At the B3LYP-D4/C-PCM with no outer waters level, aqueous-phase [Ba(C2O4)(OH)(H2O)6]− (distorted dodecahedral, singlet, ligand bound by 1 carboxyl O; ligand, in any protonation state: oxalate) shows a harmonic wavenumber of the highest-frequency mode of 3848 cm-1.
At the B3LYP-D4/C-PCM with no outer waters level, the aqueous [TiO(C6H5NO2)(H2O)4]²⁺ ion (distorted octahedral, singlet, ligand bound by 1 carboxyl O, protonated at ring N; ligand, in any protonation state: picolinate) shows a harmonic wavenumber of the highest-frequency mode of 3838 cm-1.
According to B3LYP-D4/C-PCM with no outer waters, the aqueous [Ce(C6H6O7)(H2O)5]²⁺ ion (square antiprismatic, singlet, ligand bound by 1 alcohol O and 2 carboxyl O, protonated at carboxyl O ×2; ligand, in any protonation state: citrate) has a harmonic wavenumber of the highest-frequency mode of 3821 cm-1.
At the B3LYP-D4/C-PCM with no outer waters level, aqueous [WO2(C2H3O2)2(OH)(H2O)]⁻ (distorted octahedral, singlet, ligand bound by 2 carboxyl O; ligand, in any protonation state: acetate) shows a harmonic wavenumber of the highest-frequency mode of 3820 cm-1.
At the B3LYP-D4/C-PCM with no outer waters level, the aqueous [TiO(C9H7NO)(H2O)4]²⁺ ion (distorted octahedral, singlet, ligand bound by 1 phenolic O, protonated at ring N; ligand, in any protonation state: 8-hydroxyquinolinate) shows a harmonic wavenumber of the highest-frequency mode of 3828 cm-1.
At the B3LYP-D4/C-PCM with no outer waters level, aqueous [CaBr(H2O)6]⁺ (capped octahedral, singlet) shows a harmonic wavenumber of the highest-frequency mode of 3853 cm-1.
According to B3LYP-D4/C-PCM with no outer waters, [Cd(H3SiO4)(OH)(H2O)4] (solvent: water) (distorted octahedral, singlet, ligand bound by 1 O, protonated at O ×3; ligand, in any protonation state: silicate) has a harmonic wavenumber of the highest-frequency mode of 3830 cm-1.
According to B3LYP-D4/C-PCM with no outer waters, aqueous [CrO3(C2H5NO2)] (tetrahedral, singlet, ligand bound by 1 carboxyl O, protonated at amine N; ligand, in any protonation state: glycinate) has a harmonic wavenumber of the highest-frequency mode of 3491 cm-1.